When RaSn<sub>5</sub>Br<sub>12</sub> in C2/m is calculated with r2SCAN+rVV10, the electrons per atom (filled shells, Sn 5s) is 2.0, the band centre from the valence band top (filled shells, Sn 5s) is -5.02 eV, the electrons per atom (filled shells, Sn 5p) is 1.4, the electrons per atom (filled shells, Br 4p) is 5.4 and the band centre from the valence band top (filled shells, Br 4p) is -2.32 eV.

We ran r²SCAN on Ag<sub>4</sub>CuF<sub>5</sub> in I4/m and found that its electrons per atom (filled shells, Ag 4d) is 9.8, its band centre from the Fermi level (filled shells, Ag 4d) is -2.77 eV, its electrons per atom (filled shells, Cu 3d) is 9.1, its band centre from the Fermi level (filled shells, Cu 3d) is -2.50 eV, its electrons per atom (filled shells, F 2p) is 5.7 and its band centre from the Fermi level (filled shells, F 2p) is -4.45 eV.

When LaSbO in C2/m is calculated with r²SCAN, the electrons per atom (filled shells, La 5d) is 1.4, the band centre from the Fermi level (filled shells, La 5d) is -4.69 eV, the electrons per atom (filled shells, La 4f) is 0.2, the band centre from the Fermi level (filled shells, La 4f) is -4.05 eV, the electrons per atom (filled shells, Sb 5s) is 1.7 and the band centre from the Fermi level (filled shells, Sb 5s) is -9.55 eV.

We ran r²SCAN on Y<sub>2</sub>NiCu in Amm2 and found that its electrons per atom (filled shells, Y 4d) is 2.2, its band centre from the Fermi level (filled shells, Y 4d) is -1.91 eV, its electrons per atom (filled shells, Ni 3d) is 8.9, its band centre from the Fermi level (filled shells, Ni 3d) is -1.75 eV, its electrons per atom (filled shells, Cu 3d) is 9.7 and its band centre from the Fermi level (filled shells, Cu 3d) is -3.49 eV.

When Cs<sub>3</sub>Rb<sub>3</sub>VI<sub>8</sub> in R-3m is calculated with r2SCAN+U+rVV10, the electrons per atom (filled shells, I 5p) is 5.7 and the band centre from the valence band top (filled shells, I 5p) is -1.56 eV.

We ran r²SCAN on Ca<sub>2</sub>AuAs in Fm-3m and found that its electrons per atom (filled shells, Au 5d) is 9.9, its band centre from the valence band top (filled shells, Au 5d) is -4.67 eV, its electrons per atom (filled shells, As 4s) is 1.8, its band centre from the valence band top (filled shells, As 4s) is -10.62 eV, its electrons per atom (filled shells, As 4p) is 4.7 and its band centre from the valence band top (filled shells, As 4p) is -2.39 eV.

When BaCaGeSe4 in P21/m is calculated with r2SCAN+rVV10, the electrons per atom (filled shells, Ba 5p) is 6.0, the band centre from the valence band top (filled shells, Ba 5p) is -12.87 eV, the electrons per atom (filled shells, Ge 4s) is 1.2, the band centre from the valence band top (filled shells, Ge 4s) is -9.77 eV, the electrons per atom (filled shells, Ge 4p) is 2.3 and the electrons per atom (filled shells, Se 4p) is 4.9.

When Ti<sub>5</sub>IrZn<sub>4</sub> in P4/mmm is calculated with r²SCAN, the electrons per atom (filled shells, Ti 3d) is 3.1, the band centre from the Fermi level (filled shells, Ti 3d) is -1.83 eV, the electrons per atom (filled shells, Ir 5d) is 8.0, the band centre from the Fermi level (filled shells, Ir 5d) is -3.93 eV, the electrons per atom (filled shells, Zn 3d) is 9.9 and the band centre from the Fermi level (filled shells, Zn 3d) is -7.50 eV.